Simulation summary

1. gallium arsenide [#216], uniaxial tension along [100] superimposed on a constant hydrostatic pressure of 4 GPa, other stress components relaxed, stress and strain relative to the hydrostatic state: r²SCAN minimum Ga–As distance at maximum stress among atoms that are neighbors in the unstrained crystal 2.58 angstrom, maximum Ga–As bond length at peak stress (bonds as defined in the unstrained crystal) 2.58 angstrom
2. α-cristobalite SiO2(101) with 4.9 single silanols per nm², reaction O-SiH3* + H2O2 → O-SiH2(OOH)* + H2 (co-reactant's ligand exchange; following O-H* + SiH3(NiPr2) → O-SiH3* + HNiPr2; the grafted Si is bonded to one O of the surface), 1.63 nm² cell: ωB97M-V//r²SCAN+rVV10 with a CCSD(T) cluster correction (remark: not checked against measurements) reactant adsorption energy (negative if bound) -0.65 eV, energy of reaction between isolated reactants and isolated products -0.97 eV, ΔE_rxn from the separated reactants to the adsorbed products, prior to desorption -1.06 eV, desorption energy of the gaseous product 0.10 eV